Computed values

Within PBE, a neutral O interstitial in LiAg2 in P-3m1 (27-atom cell) is found to have a maximum host-atom displacement of 0.612 Å.
Within PBEsol, a neutral O interstitial in Ti5Ge3 in P63/mcm (32-atom cell) is found to have a maximum host-atom displacement of 0.092 Å.
A neutral N interstitial in layered hexagonal AlN in P63/mmc (48-atom cell) was studied in PBE, where its maximum host-atom displacement equals 0.682 Å.
A neutral O interstitial (O_i) in HfRuP in P31m, trigonal (cell size N_atoms = 27) was studied in r2SCAN, where its maximum host-atom displacement equals 0.750 Å.
A neutral native Nb interstitial (Nb_i) in Nb5Te4 in I4/m, tetragonal (cell size N_atoms = 27) was studied in PBEsol, where its maximum host-atom displacement equals 0.328 Å.
Within PBE, a neutral Li interstitial (Li_i) in HfSn3O8 in P2/m, monoclinic (cell size N_atoms = 24) is found to have a maximum host-atom displacement of 0.233 Å.
A neutral H interstitial (H_i) in marcasite iron disulfide (cell size N_atoms = 48) was studied in r2SCAN, where its maximum host-atom displacement equals 0.088 Å.
Within PBE, a neutral Al vacancy defect (VAl) in GaAlNP in R3m, rhombohedral (cell size N_atoms = 28) is found to have a maximum host-atom displacement of 0.778 Å.
Within r2SCAN, a neutral H interstitial (H_i) in Rb3CuO2 in P2_1/c, monoclinic (cell size N_atoms = 24) is found to have a maximum host-atom displacement of 0.413 Å.
A neutral H interstitial (H_i) in Hf3N4 (hafnium(IV) nitride) in Fd-3m, cubic (cell size N_atoms = 28) was studied in PBEsol, where its maximum host-atom displacement equals 0.200 Å.
A neutral O interstitial in Hf2CO in R-3m (28-atom cell) was studied in r2SCAN, where its maximum host-atom displacement equals 0.452 Å.
A neutral native Ga interstitial (Ga_i) in InGa2AlSe6 in R3, rhombohedral (cell size N_atoms = 30) was studied in PBEsol, where its maximum host-atom displacement equals 1.866 Å.
A neutral native La interstitial (La_i) in La2MgIn9 in P-3m1, trigonal (cell size N_atoms = 36) was studied in r2SCAN, where its maximum host-atom displacement equals 3.786 Å.
A neutral O interstitial (O_i) in Sc2InN3 in I4/mmm, tetragonal (cell size N_atoms = 30) was studied in PBE, where its maximum host-atom displacement equals 0.650 Å.
Within LDA, a neutral Nb interstitial in ScPb2NbO6 in Amm2 (30-atom cell) is found to have a maximum host-atom displacement of 0.643 Å.
A neutral native W interstitial (W_i) in W4S5Se3 in Pm, monoclinic (cell size N_atoms = 24) was studied in PBE+D3(BJ), where its maximum host-atom displacement equals 1.023 Å.
Within PBEsol, a neutral Cu interstitial (Cu_i) in KMgP in Cmme, orthorhombic (24-atom supercell, -4.5% in-plane biaxial strain, (110)-oriented in the ordered crystal's frame) is found to have a maximum host-atom displacement of 0.507 Å.
Within PBE+D3(BJ), a neutral O interstitial (O_i) in In3GaSe4 in P3m1, trigonal (cell size N_atoms = 32) is found to have a maximum host-atom displacement of 0.422 Å.
A neutral B interstitial (B_i) in MoN (molybdenum mononitride) in P6_3/mmc, hexagonal (cell size N_atoms = 32) was studied in PBEsol, where its maximum host-atom displacement equals 0.983 Å.
A neutral native Li interstitial (Li_i) in Li4RhH4 in I4/m, tetragonal (cell size N_atoms = 36) was studied in PBEsol, where its maximum host-atom displacement equals 0.401 Å.
Within PBEsol, a neutral native Sn interstitial (Sn_i) in SnGe3Si2N8 in C2, monoclinic (cell size N_atoms = 28) is found to have a maximum host-atom displacement of 1.322 Å.
Within rev-vdW-DF2, a neutral F interstitial (F_i) in hexagonal graphite (carbon) (cell size N_atoms = 48) is found to have a maximum host-atom displacement of 0.235 Å.
A neutral H interstitial in SnSiO4 in C2221 (24-atom cell) was studied in PBE, where its maximum host-atom displacement equals 0.443 Å.
A neutral O interstitial (O_i) in InGa2As3 in Pm, monoclinic (cell size N_atoms = 24) was studied in r2SCAN, where its maximum host-atom displacement equals 0.430 Å.